{"formula": "Ag2Br3", "sg": "R-3c", "xc": "LAK", "density of states within about 0.2 eV of the Fermi level [states/eV per atom]": 1.061}
{"formula": "Ta3Nb2C5", "sg": "C2/m", "xc": "MS2", "density of states within about 0.2 eV of the Fermi level [states/eV per atom]": 0.340}
{"formula": "RuAl", "sg": "P213", "xc": "PBE", "density of states within about 0.2 eV of the Fermi level [states/eV per atom]": 0.740}
{"formula": "SbNbAs2Br2", "sg": "P-6m2", "case": "on the lattice of SbNbAs2Cl2", "xc": "LDA", "density of states within about 0.2 eV of the Fermi level [states/eV per atom]": 0.538}
{"formula": "1T-LiTiS2", "xc": "r2SCAN", "density of states within about 0.2 eV of the Fermi level [states/eV per atom]": 0.487, "mean Fermi velocity [10⁵ m/s]": 3.876}
{"formula": "TiNbRu2", "sg": "P4/mmm", "xc": "revPBE", "density of states within about 0.2 eV of the Fermi level [states/eV per atom]": 0.753, "mean Fermi velocity [10⁵ m/s]": 3.523}
{"formula": "half-Heusler NiMnSb", "sg": "F-43m", "xc": "LDA", "density of states within about 0.2 eV of the Fermi level [states/eV per atom]": 0.291, "mean Fermi velocity [10⁵ m/s]": 7.017, "spin polarisation near the Fermi level [%]": 59.91, "largest spin moment on one atom [μB]": 3.405, "measured": "ordered moment = 3.85 μB (half-Heusler, for Mn, spin moment only, XMCD sum rules)"}
{"formula": "ZrSiSe4", "sg": "P-4m2", "xc": "PBE", "density of states within about 0.2 eV of the Fermi level [states/eV per atom]": 0.177}
{"formula": "PbSi4CGe4", "sg": "R3m", "xc": "LDA+SOC", "density of states within about 0.2 eV of the Fermi level [states/eV per atom]": 0.232}
{"formula": "Pt6GeSi2", "sg": "P-62m", "xc": "r2SCAN", "density of states within about 0.2 eV of the Fermi level [states/eV per atom]": 0.209}
{"formula": "Co", "sg": "Fd-3m", "xc": "WC", "density of states within about 0.2 eV of the Fermi level [states/eV per atom]": 1.277, "spin polarisation near the Fermi level [%]": -60.34, "largest spin moment on one atom [μB]": 1.760, "measured": "Co (P63/mmc): ordered moment = 1.72 μB (for Co, 0 K, neutron diffraction)"}
{"formula": "MoReS4", "sg": "P-6m2", "xc": "r2SCAN", "density of states within about 0.2 eV of the Fermi level [states/eV per atom]": 0.398, "spin polarisation near the Fermi level [%]": 60.84, "largest spin moment on one atom [μB]": 0.756}
{"formula": "ReRu4Ir3", "sg": "P3m1", "xc": "PBE", "density of states within about 0.2 eV of the Fermi level [states/eV per atom]": 0.744}
{"formula": "LuFe2B2", "sg": "I4/mmm", "xc": "PBEsol", "density of states within about 0.2 eV of the Fermi level [states/eV per atom]": 0.578, "spin polarisation near the Fermi level [%]": -17.45, "largest spin moment on one atom [μB]": 1.461}
{"formula": "Lu2SbBi", "sg": "R-3m", "xc": "r2SCAN", "density of states within about 0.2 eV of the Fermi level [states/eV per atom]": 0.120}
{"formula": "MoReS2Se2", "sg": "P-6m2", "case": "biaxial ε_∥ = -1%, (0001) plane", "xc": "r²SCAN+D3(BJ)", "density of states within about 0.2 eV of the Fermi level [states/eV per atom]": 0.411, "energy relative to the unstrained cell [meV/atom]": 2.002, "mean in-plane stress, positive in tension [GPa]": -1.750}